According to RPBE//PBE0-D3(BJ), the gas-phase reaction Nb(CH3O)5 → NbO(CH3O)4 + CH3 (remark: not checked against measurements) has a reaction enthalpy at 298 K of 290.9 kJ/mol.

According to ωB97M(2)//PBE0-D3(BJ), the gas-phase reaction HfCpCl3 → HfCl3 + Cp (remark: not checked against measurements) has a reaction enthalpy at 298 K of 450.9 kJ/mol.

According to ωB97M-V//PBE0-D3(BJ), the gas-phase reaction CH3C(CH2)NC(CH3)NC(CH3)CH3 → CH3C(CH3)NC(CH3)NH + CH2CCH2 (remark: not checked against measurements) has a reaction enthalpy at 298 K of 139.1 kJ/mol.

At the ωB97M-V//ωB97X-D3(BJ) level, the addition channel of the gas-phase MoO2I2 + N2H4 reaction leading to MoO(NH2NH)(OH)I2 (remark: not checked against measurements) shows a reaction enthalpy at 298 K of -50.6 kJ/mol, a Gibbs energy of reaction at 100 °C and 1 bar of 14.8 kJ/mol, a Gibbs energy of reaction at 200 °C and 1 bar of 32.1 kJ/mol, a Gibbs energy of reaction at 300 °C and 1 bar of 49.1 kJ/mol and a Gibbs energy of reaction at 400 °C and 1 bar of 65.7 kJ/mol.

At the ωB97M-V//PBE0-D3(BJ) level, the gas-phase reaction Ni(CH2CHCH2)2 → Ni(CH2CHCH2) + CH2CHCH2 (remark: not checked against measurements; unsure, as CCSD(T) disagrees) shows a reaction enthalpy at 298 K of 320.9 kJ/mol.

At the PW6B95-D3(BJ)//ωB97X-D3(BJ) level, the oxo-transfer reaction RhCl(CO)2 + N2O → RhOCl(CO)2 + N2 in the gas phase (remark: the same calculation in ωB97M-V missed its lab check on transition metals' reaction enthalpies) shows a reaction enthalpy at 298 K of -41.1 kJ/mol.

According to PBE0-D3(BJ)//ωB97X-D3(BJ), the gas-phase oxidative addition Co(CO)3 + HI → CoHI(CO)3 (remark: the same calculation in ωB97M-V missed its lab check on transition metals' reaction enthalpies; the path may end in a higher isomer of the product) has a reaction enthalpy at 298 K of -96.2 kJ/mol.

At the ωB97M(2)//PBE0-D3(BJ) level, the gas-phase reaction cyclo[CH(CH(CH3)2)CH2CH2CH(CH3)CH2CH2] → cyclo[C(CH3)CH2CH2CH(CH(CH3)2)CH2CH] + H2 (remark: not checked against measurements) shows a reaction enthalpy at 298 K of 110.4 kJ/mol.

According to PBE0-D3(BJ)//ωB97X-D3(BJ), the gas-phase protolysis Nb((CH3)3CN)(N(CH3)2)3 + HCl → Nb((CH3)3CN)(N(CH3)2)2Cl + HN(CH3)2 (remark: the same calculation in ωB97M-V missed its lab check on transition metals' reaction enthalpies) has a reaction enthalpy at 298 K of -101.0 kJ/mol.

At the rev-vdW-DF2//PBE0-D3(BJ) level, the gas-phase reaction CH3CH(CH3)CHC(CH3)CH3 → Hdmpd + H2 (Hdmpd: 2,4-dimethyl-1,3-pentadiene) (remark: not checked against measurements) shows a reaction enthalpy at 298 K of 101.1 kJ/mol.

At the ωB97M-V//PBE0-D3(BJ) level, the gas-phase reaction SbH2(OEt) → SbH + EtOH (remark: not checked against measurements) shows a reaction enthalpy at 298 K of 95.5 kJ/mol, a Gibbs energy of reaction at 298 K and 1 bar of 52 kJ/mol, a Gibbs energy of reaction at 500 K and 1 bar of 22 kJ/mol and a Gibbs energy of reaction at 700 K and 1 bar of -8 kJ/mol.

At the ωB97M(2)//PBE0-D3(BJ) level, the gas-phase reaction PH2(iPr) → PH3 + propene (remark: not checked against measurements) shows a reaction enthalpy at 298 K of 93.3 kJ/mol.

According to r2SCAN-D4//PBE0-D3(BJ), the gas-phase reaction IrCl(CO)2 + NH3 → Ir(NH2)(CO)2 + HCl (remark: not checked against measurements) has a reaction enthalpy at 298 K of 52.3 kJ/mol.

At the PW6B95-D3(BJ)//ωB97X-D3(BJ) level, the gas-phase reaction Ru(chd)(CO)2 + SiH3OH → RuH(OSiH3)(chd)(CO)2 (second reactant: a molecular model of a lone silanol, in its smallest model; surface modeled: silica; chd: 1,3-cyclohexadiene) (remark: not checked against measurements; the path may end in a higher isomer of the product) shows a reaction enthalpy at 298 K of -8.1 kJ/mol.

According to PBE0-D3(BJ), the gas-phase reaction SnH3(nPr) → SnH4 + propene (remark: not checked against measurements) has a reaction enthalpy at 298 K of 103.7 kJ/mol and a reaction entropy at 298 K and 1 bar of 139 J/(mol K).

According to ωB97M-V//ωB97X-D3(BJ), the gas-phase silylation Cu(iPr-amd) + Si2H6 → Cu(SiH3) + SiH3N(C(CH3)(NCH(CH3)2))(CH(CH3)2) (iPr-amd: N,N'-diisopropylacetamidinate) (remark: not checked against measurements) has a reaction enthalpy at 298 K of -54.7 kJ/mol, a Gibbs energy of reaction at 100 °C and 1 bar of -52.2 kJ/mol, a Gibbs energy of reaction at 200 °C and 1 bar of -51.6 kJ/mol, a Gibbs energy of reaction at 300 °C and 1 bar of -50.9 kJ/mol and a Gibbs energy of reaction at 400 °C and 1 bar of -50.2 kJ/mol.

According to r2SCAN-D4//ωB97X-D3(BJ), the silylation channel of the gas-phase TaF5 + Si2H6 reaction leading to Ta(SiH3)F4 + SiH3F (remark: not checked against measurements) has a reaction enthalpy at 298 K of 57.8 kJ/mol.

According to r2SCAN-D4//PBE0-D3(BJ), the gas-phase reaction GeH3Cl → GeH2 + HCl (remark: not checked against measurements) has a reaction enthalpy at 298 K of 228.9 kJ/mol.

According to RPBE//PBE0-D3(BJ), the gas-phase reaction Rh(acac)(cod) → Rh(cyclo[CH2CH2CHCHCH2CHCHCH])(acac) + H (acac: acetylacetonate, cod: 1,5-cyclooctadiene) (remark: not checked against measurements) has a reaction enthalpy at 298 K of 337.3 kJ/mol.

According to ωB97M-V//PBE0-D3(BJ), the gas-phase reaction SiH3(nBu) → SiH2 + butane has a reaction enthalpy at 298 K of 218.2 kJ/mol, a Gibbs energy of reaction at 298 K and 1 bar of 174 kJ/mol, a Gibbs energy of reaction at 500 K and 1 bar of 143 kJ/mol and a Gibbs energy of reaction at 700 K and 1 bar of 112 kJ/mol.

According to PBE0-D3(BJ)//ωB97X-D3(BJ), the gas-phase insertion SiH2I2 + SiCl2 → SiH2ISiCl2I has a reaction enthalpy at 298 K of -160.9 kJ/mol.

At the CCSD(T)//PBE0-D3(BJ) level, the gas-phase reaction B(tBu)3 → BH(tBu)2 + Me2C=CH2 (remark: not checked against measurements) shows a reaction enthalpy at 298 K of 37.1 kJ/mol.

At the ωB97M-V//PBE0-D3(BJ) level, the gas-phase reaction WOCl → WCl + O (remark: not checked against measurements) shows a reaction enthalpy at 298 K of 712.8 kJ/mol.

At the PBE0-D3(BJ) level, the gas-phase reaction SiF3(NHEt) → SiHF3 + HN=CHMe (remark: not checked against measurements) shows a reaction enthalpy at 298 K of 173.7 kJ/mol and a reaction entropy at 298 K and 1 bar of 153 J/(mol K).

At the rev-vdW-DF2//PBE0-D3(BJ) level, the gas-phase reaction MoOI4 → MoI4 + O (remark: not checked against measurements) shows a reaction enthalpy at 298 K of 536.8 kJ/mol.

At the RPBE//PBE0-D3(BJ) level, the gas-phase reaction AlClF2 → AlClF + F (remark: not checked against measurements) shows a reaction enthalpy at 298 K of 605.5 kJ/mol.

According to PBE0-D3(BJ)//ωB97X-D3(BJ), the gas-phase addition MoO2F2 + HI → MoO(OH)F2I (remark: not checked against measurements) has a reaction enthalpy at 298 K of -29.1 kJ/mol.

At the PBE0-D3(BJ)//ωB97X-D3(BJ) level, the gas-phase abstraction MoH2Cp2 + Cl → MoHCp2 + HCl (remark: the same calculation in ωB97M-V missed its lab check on transition metals' reaction enthalpies) shows a reaction enthalpy at 298 K of -151.5 kJ/mol.

At the r2SCAN+rVV10//PBE0-D3(BJ) level, the gas-phase reaction CH3NCO → CH3 + NCO (remark: not checked against measurements) shows a reaction enthalpy at 298 K of 357.8 kJ/mol.

At the PBE0-D3(BJ)//ωB97X-D3(BJ) level, the gas-phase reaction Ru(chd)(CO)2 + Si(NH2)4 → RuH(NHSi(NH2)3)(chd)(CO)2 (second reactant: a molecular model of an amino group; surface modeled: silicon nitride; chd: 1,3-cyclohexadiene) (remark: not checked against measurements; a species has a lower, rearranged form; the path may end in a higher isomer of the product) shows a reaction enthalpy at 298 K of 30.4 kJ/mol.

According to rev-vdW-DF2//PBE0-D3(BJ), the gas-phase reaction AlH(CH3)Br → Al(CH3)Br + H (remark: not checked against measurements) has a reaction enthalpy at 298 K of 337.2 kJ/mol.

According to ωB97M-V//ωB97X-D3(BJ), the gas-phase protolysis Rh(C2H4)2Cp + N2H4 → Rh(NH2NH)(C2H4)2 + CpH (remark: this method missed its lab check on transition metals' reaction enthalpies) has a reaction enthalpy at 298 K of 129.5 kJ/mol, a Gibbs energy of reaction at 100 °C and 1 bar of 126.7 kJ/mol, a Gibbs energy of reaction at 200 °C and 1 bar of 125.7 kJ/mol, a Gibbs energy of reaction at 300 °C and 1 bar of 124.6 kJ/mol and a Gibbs energy of reaction at 400 °C and 1 bar of 123.5 kJ/mol.